According to GFN1-xTB (tight binding), ordered Sn0.2Si0.8C (No. 156) (uniaxial strain ε = +2% along [0001]) has a cell volume per atom of 12 A^3/atom.

According to SCAN, RuIr (No. 187) has a D(E) averaged from about 0.2 eV below to about 0.2 eV above EF of 0.790 states/eV per atom and a ⟨vF⟩ of 6.012 10⁵ m/s.

At the MACE-MPA-0 (machine-learned potential) level, ordered Hf0.5Zr0.5N (No. 164) (uniaxial strain ε = -0.75% along [11-20]) shows an energy difference ΔE with respect to the unstrained lattice of 0.850 meV/atom and a uniaxial tensile stress (negative in compression) of -3.047 GPa.

According to r²SCAN+rVV10, MnP-type FeP (remark: doubtful: it includes the strain energy of another functional's geometry) has a ΔHf of -0.5 eV per atom. As measured, FeP (Pnma) has a formation enthalpy of -29 kcal/mol (298 K).

At the MACE-MPA-0 (machine-learned potential) level, Li2AuSb (No. 216) shows a ΔHf of -0.5 eV per atom.

At the DFT (PBEsol) level, CoPt2Ni3Si6 (No. 99) shows an a-axis length of 3.228 angstrom, a length of lattice vector c of 14.28 angstrom, a mass density of 8.858 g/cc, an average nearest-neighbor distance ⟨dNN⟩ of 2.327 angstrom, a shortest Si–X distance (X in the first shell) of 2.235 angstrom and a longest Si–X distance (X = first-shell neighbor) of 2.812 angstrom.

According to r2SCAN meta-GGA, Ca4BiAs (No. 107) has a cell volume per atom of 30 A^3/atom.

According to DFT (PBEsol), In5Al2N7 (C2) (+1.6% biaxial strain in the (001) plane) has an effective mass of electrons of 0.07 m_e.